Simulation summary

Crystal & Space group & Functional & Bulk modulus [GPa] \\
\hline
B2 ScIr & Pm$\bar{3}$m, No. 221 & r2SCAN+rVV10 & 187 \\